Calculated properties

[HSEsol] Rh5GaS8 (space group F222, no. 22): density of states within about 0.4 eV of the Fermi level = 0.301 states/eV per atom
[DFT-r2SCAN] NbReS2Te2 (space group Imm2, no. 44), (110) slab, 10.2 Å film: density of states within about 0.2 eV of the Fermi level = 0.375 states/eV per atom
[r2SCAN+D3(BJ)-ATM] Ti4Cu3Ag3 (space group Amm2, no. 38) (remark: not the ground state): magnetic moment = 0.32 μB/atom
[DFT-r2SCAN] Sc5AuAl4 (space group P4/mmm, no. 123): lattice constant a = 3.381 Å, lattice constant c = 16.86 Å
[mBEEF] Zr6C5 (space group C2/m), (110) surface, 14.2 Å film: work function = 2.63 eV
[DFT-PBEsol] BaGe7As3P9 (space group P1, no. 1) (remark: doubtful): electron effective mass = 0.53 m_e
[DFT-HSE06] Ga2Al2P3Sb (space group P3m1), neutral Sb vacancy, 32-atom cell, from the pure elements (remark: doubtful: it includes the strain energy of another functional's geometry): formation energy = 2.06 eV
[Stillinger-Weber (force field)] ordered Cd0.6Zn0.4S0.6Te0.4 (space group Cm, no. 8): bulk modulus = 65 GPa
[DFT-r2SCAN] Ta3Ti2WRu6 (space group Imm2, no. 44): mean distance from Ti to its 8 nearest neighbours = 2.680 Å
[N12] MgSb2F8, sheet: ionization potential = 6.83 eV
[DFT-HSE06] TiNiAl5 (space group R3m, no. 160): density of states within about 0.4 eV of the Fermi level = 0.391 states/eV per atom
[DFT-HSE06] WAl4 (space group Cm, no. 8), antimony dopant on a tungsten site (SbW) (11-fold site), 1 in 6 (remark: doubtful: it includes the strain energy of another functional's geometry): substitution energy = 2.75 eV
[DFT-PBEsol] MgTiCu4 (space group P4/mmm, no. 123), neutral titanium antisite on the copper site (TiCu) (9-fold site), 24-atom cell, from the pure elements: formation energy = 0.96 eV
[SOGGA] Au2ZnAl2 (space group Pmmn, no. 59) (remark: doubtful: it includes the strain energy of another functional's geometry): formation energy = -0.33 eV/atom
[DFT-PBEsol] Rb2Li4Ac2BiSb3 (space group Cm, no. 8): volume = 31.4 Å³/atom
[DFT (LDA)] Ta5Pd (space group P4/mmm, no. 123), (101) slab, 12.4 Å film: density of states within about 0.2 eV of the Fermi level = 0.894 states/eV per atom